First-principles data

formula; space group; system; method; result
YScS3; Pnma; Br on S's site; the study of a defect in HSE06 (in r2SCAN+rVV10's lattice); "ionisation energy of the Br donor (E_CBM − ED) from HSE06 0.10 eV; deepest defect transition level measured from the nearer of the VBM and CBM (HSE06) 0.10 eV"
beryllium monosulfide; R3m; Br substituting for S; the study of a defect in HSE06 (with r2SCAN's lattice and size correction); "ionisation energy of the Br donor (E_CBM − ED) from HSE06 0.71 eV; acceptor transition level of the defect above the valence band maximum (HSE06) 4.02 eV; deepest defect transition level measured from the nearer of the VBM and CBM (HSE06) 0.71 eV"